DFT results

Compound & Space group & Functional & Result \\
\hline
BaHfOS2 & P4/mmm, #123 & r2SCAN & ratio of bulk modulus to shear modulus 1.56; longitudinal speed of sound 5.49 km/s; transverse acoustic velocity 3.23 km/s; mean acoustic wave velocity 3.58 km/s; T_D 384 K; minimal lattice thermal conductivity (k_min) 0.86 W m⁻¹ K⁻¹ \\
InS2Ti & R-3m, #166 & r2SCAN & partial DOS of In 5s states at E_F per eV and In atom 0.14; partial DOS of In 5p states at E_F per eV and In atom 0.35; partial DOS of Ti 3d states at E_F per eV and Ti atom 1.32; partial DOS of S 3p states at E_F per eV and S atom 0.11 \\
Ge3Pd4Sr2Zn & P-4m2, #115 & r2SCAN & perceptual lightness L* 83; a* -5; colour coordinate b* 12; chroma (C*_ab) 14 \\
AuCuGaSc & F-43m, #216 & r2SCAN & partial DOS of Sc 3d states at E_F per eV and Sc atom 0.66; partial DOS of Cu 3d states at E_F per eV and Cu atom 0.099; partial DOS of Au 5d states at E_F per eV and Au atom 0.080; partial DOS of Ga 4s states at E_F per eV and Ga atom 0.026; partial DOS of Ga 4p states at E_F per eV and Ga atom 0.30 \\
AgEuS3Sc & C2/m, #12 & HSE06 & computed minimum vertical gap between the valence and conduction bands 0.81 eV \\
AgPd2Zn5 & I4/mmm, #139 & r2SCAN & formation energy from the elements -0.3 eV/atom \\
Ni2TiIn & P4/mmm & r2SCAN & mean Bader atomic volume of nickel 14.9 Å³; mean Bader atomic volume of titanium 9.5 Å³; mean Bader atomic volume of indium 17.9 Å³ \\
sodium cobalt diphosphate & P42/mnm, #136 & HSE06 & largest magnitude of the magnetisation integrated over one Co-centred atomic sphere 2.53 Bohr magnetons \\
Pt4Zn3Zr & Pmma, #51 & r2SCAN & Pt–Zn nearest-neighbor distance 2.70 Å; Zr–Pt nearest-neighbor distance 2.77 Å \\
Ba2NiO12Po3 & R-3m, #166 & r2SCAN & unsigned on-site spin magnetic moment (Ni, w/ SOC) 1.01 Bohr magnetons \\
Ir2Al5 & P63/mmc & r2SCAN & perceptual lightness L* 74; a* -2; colour coordinate b* 7; chroma (C*_ab) 7 \\
MnO6WZn & P42nm, #102 & r2SCAN+U & ratio of bulk modulus to shear modulus 2.20; longitudinal speed of sound 6.91 km/s; transverse acoustic velocity 3.68 km/s; mean acoustic wave velocity 4.11 km/s; T_D 561 K; minimal lattice thermal conductivity (k_min) 1.7 W m⁻¹ K⁻¹ \\
Ni3Pt & Pnma, #62 & r2SCAN & formation energy from the elements -0.1 eV/atom \\
Ba2OI2 & Ibam & r2SCAN+rVV10 shifted to the HSE06 gap & refractive index n_a at 589 nm 1.96; RI at 589 nm (along b) 1.99; index of refraction for c-polarized light (589 nm) 1.98 \\
Cr2Rh6Pd & C2/m & r2SCAN & EFG tensor eigenvalue V_zz for Cr -0.51 ×10²¹ V/m²; Cr-site field-gradient asymmetry parameter 0.11; magnitude of C_Q(Cr) 1.84 MHz; highest NQR transition frequency for Cr 0.920 MHz; EFG tensor eigenvalue V_zz for Pd -3.62 ×10²¹ V/m²; Pd-site field-gradient asymmetry parameter 0.51 \\
InNiY & P-62m, #189 & r2SCAN & shear elastic modulus 32.6 GPa; Young's modulus (Y) 87.6 GPa; Poisson's ratio 0.34; theoretical density 7.26 g/cm3; bulk modulus B 93.0 GPa; Ranganathan–Ostoja-Starzewski anisotropy index 1.2 \\